crystal, symmetry, theory, volume per atom [Å³ per atom]
Cd3Hg2Se5, Imm2, HSE06, 29.2